Simulation summary

Compound  Case  Theory  Remark  Arrhenius activation energy of the reaction from the adsorbed state at 250 °C [eV]  log10 of the surface reaction rate constant relative to the adsorbed state, k in s⁻¹, T = 250 °C  log10 of the reverse rate constant in s⁻¹ at 250 °C  log10 of the probability of reaction per gas-surface collision at 250 °C
methylated amorphous SiO2 with 2.8 Si-CH3/nm² and 1.4 OH/nm² (model of SiOCH)  reaction O-H* + Si(nPr)Cl3 → O-Si(nPr)Cl2* + HCl (Si(nPr)Cl3 = trichloro(propyl)silane), 1.45 nm² cell, gas at 10 Pa  transition-state theory on rev-vdW-DF2//r2SCAN+rVV10  this method missed its lab check on sticking probabilities; one patch of a glass that a learned potential made; the slab may have a lower form  1.08  0.7  -1.7  -11.7